ordered Cd<sub>0.8</sub>Zn<sub>0.2</sub>Te (space group R3m, #160) by PET-OMAD-S (machine-learned potential) => bulk elastic modulus 41 GPa
Li<sub>2</sub>CoTiO<sub>4</sub> (space group C2/m, #12) by CHGNet 0.3.0 (machine-learned potential) => bulk elastic modulus 86 GPa
Al<sub>2</sub>NP (space group P3m1, #156) by DFT-LDA => bulk elastic modulus 119 GPa
ordered NiGe<sub>0.5</sub>Si<sub>0.5</sub> (space group P2<sub>1</sub>, #4) by PET-OMat-S (machine-learned potential) => bulk elastic modulus 144 GPa
PdPt7Se8 (space group Pm) by PET-OMat-S (machine-learned potential) => bulk elastic modulus 113 GPa
Fe<sub>3</sub>Ag (space group Pm-3m, #221) by MACE-MPA-0 (machine-learned potential) => bulk elastic modulus 154 GPa
Li2Zn2SbP (space group P-4m2) by GGA-PBEsol => bulk elastic modulus 56 GPa
ordered Cd<sub>0.5</sub>Hg<sub>0.5</sub>S<sub>0.125</sub>Se<sub>0.125</sub>Te<sub>0.75</sub> (space group Pmm2, #25) by MACE-MPA-0+D3(BJ) (machine-learned potential) => bulk elastic modulus 41 GPa
CuZnS2 (space group P-4m2) by PET-OMAD-S (machine-learned potential) => bulk elastic modulus 81 GPa
TaSiC<sub>2</sub> (space group P6<sub>3</sub>mc, #186) by GGA-PBEsol => bulk elastic modulus 208 GPa
Mg3ZnSi2O8 (space group P-3m1) by MACE-MPA-0+D3(BJ) (machine-learned potential) => bulk elastic modulus 119 GPa
ordered In<sub>0.625</sub>Al<sub>0.25</sub>Ga<sub>0.125</sub>Te (space group C2, #5) by PET-OMat-S (machine-learned potential) => bulk elastic modulus 19 GPa
Cd<sub>2</sub>HgS<sub>3</sub> (space group P3m1, #156) by PET-OMat-S (machine-learned potential) => bulk elastic modulus 52 GPa
ordered W<sub>0.5</sub>Mo<sub>0.5</sub>Al<sub>5</sub> (space group P312, #149) by PET-OMat-S (machine-learned potential) => bulk elastic modulus 143 GPa
TaTi<sub>2</sub>Ge<sub>2</sub>Si<sub>4</sub> (space group P2, #3) by SevenNet-l3i5 (machine-learned potential) => bulk elastic modulus 145 GPa
ScInAl<sub>4</sub>N<sub>6</sub> (space group Cm, #8) by PET-OMat-S+D3(BJ) (machine-learned potential) => bulk elastic modulus 177 GPa